Computed values

formula, theory, Ea from the adsorbed reactant [eV]
*CH3NH decomposition to *CH3 + *NH over the Ni/Si-terminated (010) facet of NiSi (lattice constants b < a < c), RPBE//rev-vdW-DF2, 1.92